bare α-Al2O3(0001), top Al atom (originally bonded to 3 O) carrying 3 Cl and 2 CO (the surface has 3 H on its O atoms), 1.37 nm² cell; r²SCAN+rVV10 (remark: a state may be metastable); Δz of the Al atom (positive outward): 1.99 Å